DFT results

crystal; space group; case; theory; net spin moment [Bohr magnetons per atom]
tetragonal VTiHf2O8; P-42m, tetragonal; at the lattice parameters of Hf2ZrTiO8; DFT (PBEsol); 0.08